{"formula": "La6Zr3O2", "sg": "I4/mmm, no. 139", "xc": "MACE-MPA-0 (machine-learned potential)", "elastic stiffness constant C11 [GPa]": 50.66, "elastic stiffness constant C12 [GPa]": 43.08, "elastic stiffness constant C13 [GPa]": 33.35, "elastic stiffness constant C33 [GPa]": 58.95, "elastic stiffness constant C44 [GPa]": -1.28}
{"formula": "BaLu2S4", "sg": "Fd-3m, no. 227", "xc": "MACE-MPA-0 (machine-learned potential)", "elastic stiffness constant C11 [GPa]": 45.00, "elastic stiffness constant C12 [GPa]": 50.96, "elastic stiffness constant C44 [GPa]": 11.97}
{"formula": "CsNaSe", "sg": "P42/mmc", "xc": "r2SCAN", "remark": "doubtful: the cell is unstable against strain in DFT", "elastic stiffness constant C11 [GPa]": 22.27, "elastic stiffness constant C12 [GPa]": 17.55, "elastic stiffness constant C13 [GPa]": 10.08, "elastic stiffness constant C33 [GPa]": 27.10, "elastic stiffness constant C44 [GPa]": -11.81}
{"formula": "LaSn2", "sg": "Fd-3m, no. 227", "xc": "PET-OMat-S (machine-learned potential)", "elastic stiffness constant C11 [GPa]": 39.43, "elastic stiffness constant C12 [GPa]": 51.82, "elastic stiffness constant C44 [GPa]": 5.63}